DFT results

DFT (LDA) run on CoAl3 (P4/mmm, No. 123), +2.4% biaxial strain in the (001) plane finished: theoretical band-gap energy = 0.0 eV
HSE03 run on YAl4BN6 (P3m1, No. 156) finished: theoretical band-gap energy = 3.5 eV
mBJ run on SrMgH4 (Cmc21, No. 36), at 2 GPa finished: theoretical band-gap energy = 4.4 eV
DFT (LDA) run on ordered RbCl0.8I0.2 (P4/mmm, No. 123), on the lattice of Cs5Cl4I finished: theoretical band-gap energy = 3.1 eV
DFT-PBEsol run on MgCdSnGeO6 (R3), +3% biaxial strain in the (0001) plane, other dimensions held finished: theoretical band-gap energy = 1.1 eV
HSE06@PBE run on NaTa3O8 (Pmmn), +2.4% uniaxial strain along [010], other dimensions held finished: theoretical band-gap energy = 5.1 eV
r²SCAN+rVV10 run on TiWO4 (I-4m2, No. 119), -1.5% biaxial strain in the (001) plane finished: theoretical band-gap energy = 0.0 eV
GFN1-xTB (tight binding) run on ordered MoS0.5Se1.5 (P-6m2, No. 187), +1.5% biaxial strain in the (0001) plane, other dimensions held (remark: doubtful: it relaxed to a cell whose proportions differ from the given one's by over 8%) finished: theoretical band-gap energy = 0.2 eV